compound; symmetry; method; remark; total magnetic moment per atom [Bohr magnetons per atom]
sodium lithium barium fluoride NaLiBa2F6; #225; GGA-PBE; -; 0.00
Er-Ru-Sn compound ErRuSn; #189; GGA-PBE; 4f moments left out; 0.00
CuPO3; #146; GGA-PBE; -; 0.00
Cs3SbS2F4; #1; r2SCAN meta-GGA; -; 0.00
lanthanum gold iodide LaAuI; #164; vdW-DF-cx; -; 0.00
zincblende copper(I) bromide; -; GGA-PBE; -; 0.00
silver sulfide iodide; #146; HSE06+D3; -; 0.00
BaLa2Sb4; R-3m; r2SCAN meta-GGA; -; 0.00
zirconium tantalum boride Zr3TaB6; #38; GGA-PBE; -; 0.00
dipotassium molybdate; #12; GGA-PBE; -; 0.00
Ca-Ni-Zn compound Ca2Ni5Zn5; #65; r2SCAN meta-GGA; -; 0.00
sodium nickel cobalt oxide Na3Ni11Co3O28; #1; r2SCAN+rVV10; -; 0.00
CsAsS2; R3m; r2SCAN meta-GGA; -; 0.00
molybdenum nickel phosphide MoNiP8; #163; GGA-PBE; -; 0.00
hafnium vanadium hydride HfV2H; #194; GGA-PBE; -; 0.00
Cr(OH)2; P1; r2SCAN meta-GGA; -; 0.00
Si4H; #64; GGA-PBE; -; 0.00
Pb2LuNbO6; R3; r2SCAN+rVV10; -; 0.00
neptunium rhodium silicide NpRh2Si2; #139; GGA-PBE; -; 0.00
Li-U-Co-Ir compound LiUCoIr5; #123; GGA-PBE; -; 0.00
TlNbOBr4; P4; r2SCAN+rVV10; -; 0.00
RhO2H; P212121; r2SCAN meta-GGA; -; 0.00
Ba3SrHfSb2Se3; #160; HSE06 hybrid DFT; -; 0.00
K2Ta3I6Cl3; #12; rev-vdW-DF2; -; 0.00